Calculated properties

Task: estimate the PET-OMat-S (machine-learned potential) result for the point defect Au_Ge in Mn3Ge [Pm-3m] (1-in-8 replacement).
Answer: substitution energy 1.46 eV

Q: What does HSE06+D3(BJ) give for Sc substituting for Ta in TaS2 [R-3m] (25% Sc)?
A: The average DOS within approximately ±0.4 eV of the Fermi level is 0.240 states/eV per atom.

Task: estimate the HSE06 result for the (1 0 0) surface plane of Fr2AgAuCl6 [I4/mmm] (d_slab = 14.5 Å).
Answer: IP 6.98 eV

Q: What does HSE12s+SOC give for the (1 1 0) surface plane of ordered Ta2W0.5Mo0.5 [P4/mmm] (d_slab = 6.8 Å)?
A: The average DOS within approximately ±0.2 eV of the Fermi level is 0.858 states/eV per atom.

Q: What does r2SCAN give for the (10-10) surface plane of Ca2CuAl3 [P63/mmc] (d_slab = 9.7 Å)?
A: The nearest-neighbor distance averaged over all atoms is 2.831 Å, the slab thickness between the outermost nuclei is 8.415 Å and the minimum nearest-neighbour distance is 2.647 Å.

Task: estimate the r²SCAN+SOC result for Hf substituting for Sn in Ti3Sn [Pm-3m] (1 in 8).
Answer: average DOS within approximately ±0.4 eV of the Fermi level 1.290 states/eV per atom

Q: What does PBEsol give for the point defect Si_Sb (6-fold site) in YSb4Te7 [P-3m1] (1-in-12 replacement) (remark: doubtful: it includes the strain energy of another functional's geometry)?
A: The substitution energy is 0.24 eV.

Task: estimate the vdW-DF-cx result for Rb4ZnCdPbSn [Cm] (remark: doubtful: the gap is so narrow that the bands may be inverted).
Answer: hole eff. mass (directional harmonic avg.) 1.002 m_e

Q: What does DD-r²SCANH give for a neutral Zr vacancy in vacancy-ordered double perovskite Rb2ZrCl6 [Fm-3m] (36-atom cell)?
A: The calculated width of the largest electronic gap close to E_F is 2.759 eV, the M_tot per cell is 4 Bohr magnetons and the largest single-site spin moment (m_max) is 0.518 Bohr magnetons.

Q: What does r2SCAN give for the point defect Vac_Y (q = 0) in YCoSi [P4/nmm] (24-atom supercell)?
A: The average DOS within approximately ±0.4 eV of the Fermi level is 0.622 states/eV per atom.

Task: estimate the WC result for the point defect P_Al (q = 0) (next to 2 As and 2 P) in Al4PAs2Sb [Amm2] (32-atom supercell).
Answer: calculated width of the largest electronic gap close to E_F 0.388 eV and calculated energy of the lowest unoccupied state relative to the highest occupied state 0.388 eV

Q: What does BLYP give for the point defect La_Zr in AlB2-type zirconium diboride (1-in-8 replacement)?
A: The average DOS within approximately ±0.4 eV of the Fermi level is 0.132 states/eV per atom.

Task: estimate the HISS result for the (010) surface of Pb3SeTe2 [C2/c] (20.2 Å film).
Answer: IP 5.04 eV

Task: estimate the GAM result for the point defect S_Br (next to 2 Be) in CsBeBr3 [Cmc21] (1-in-18 replacement) (remark: doubtful: it includes the strain energy of another functional's geometry).
Answer: substitution energy 1.95 eV

Q: What does HSE12s give for the (0 1 0) surface plane of NbW3Mo6 [P21/m] (d_slab = 4.4 Å)?
A: The calculated band gap is 0.00 eV.

Task: estimate the HISS result for CZTS (Cu2ZnSnS4) [Pmn21] (remark: doubtful).
Answer: calculated width of the largest electronic gap close to E_F 1.722 eV

Task: estimate the r²SCAN+rVV10 result for a nanosheet of Sn2Ge2S3Se5 [Pm] (2-layer).
Answer: energy of cleavage 0.29 J/m2

Q: What does HSE06 give for Li4BaBiSb [P2/m]?
A: The calculated band gap is 0.89 eV.

Task: estimate the r2SCAN result for In substituting for Sn (site 2 of 4) in Sn8GeSi7 [P-4] (1 in 16).
Answer: a 5.996 Å, c-axis lattice parameter 12.07 Å, average distance from the dopant site to its 4 nearest neighbors 2.708 Å and ΔV_atom/V_atom -0.053 %

Q: What does PBEsol+DMFT give for the (001) surface of Hf2CrN3 [Immm] (13.8 Å film)?
A: The largest local d moment surviving at long times in the paramagnet is 2.692 Bohr magnetons and the maximum equal-time d-shell moment is 3.027 Bohr magnetons.

Task: estimate the r2SCAN result for the point defect Ge_Ga in Ga4NPAs2 [I-42m] (1-in-16 replacement).
Answer: a 5.355 Å, c-axis lattice parameter 10.52 Å, average distance from the impurity site to its closest neighbour 1.997 Å and ΔV_atom/V_atom 0.559 %

Task: estimate the PBEsol result for magnesium orthogermanate (Mg2GeO4) [P-3m1].
Answer: θ_D^el 590.7 K

Q: What does MS-PBEl give for the (1 1 0) surface plane of cubic Rb3Bi [Fm-3m] (d_slab = 6.3 Å)?
A: The IP is 1.94 eV.

Q: What does PBEsol give for the point defect P_Hg (q = 0) in AgHgPS4 [Pc] (28-atom supercell)?
A: The average nearest-neighbor outward relaxation at the defect site is -0.024 Å and the maximum change in position of a host atom is 0.376 Å.

Q: What does r2SCAN give for the (0 1 0) surface plane of InAuNiSn [C2/m] (d_slab = 10.3 Å)?
A: The specific surface energy is 1.02 J/m2.

Task: estimate the r²SCAN+rVV10 result for SiBiTe3 [P-31m].
Answer: density 6.083 g cm⁻³, nearest-neighbor distance averaged over all atoms 2.611 Å, a 7.301 Å, c-axis lattice parameter 7.331 Å and Si–neighbour distance averaged over the 4 closest atoms 2.472 Å

Q: What does HSE06 give for the (1 0 1) surface plane of Pt4PdZn5 [P4/mmm] (d_slab = 11.2 Å)?
A: The average DOS within approximately ±0.2 eV of the Fermi level is 0.221 states/eV per atom.

Q: What does r²SCAN+rVV10 give for the point defect Ni_Ir (q = 0) in IrCoNi2Al4 [R-3m] (32-atom supercell)?
A: The average DOS within approximately ±0.4 eV of the Fermi level is 0.354 states/eV per atom, the electron spin polarization in an energy window around E_F is -14.35 %, the M_tot per cell is 6.913 Bohr magnetons and the largest single-site spin moment (m_max) is 1.273 Bohr magnetons.

Q: What does r2SCAN give for the (0 1 0) surface plane of CrIrNi [P21/m] (d_slab = 8.3 Å)?
A: The specific surface energy is 2.61 J/m2.

Task: estimate the HSE06 result for the (001) surface of NbAu2 [Cmcm] (7.2 Å film).
Answer: calculated band gap 0.00 eV

Task: estimate the SCAN+rVV10 result for a (100) film of Mg2Ag2In (about 8 Å thick (on the ordered crystal's own axes), with Au for the outermost Ag).
Answer: work function 4.09 eV

Task: estimate the r2SCAN result for the point defect Mn_Ta in tantalum tetratelluride (TaTe4) [C2/c] (1-in-6 replacement).
Answer: M_tot per cell 3.927 Bohr magnetons and largest single-site spin moment (m_max) 3.824 Bohr magnetons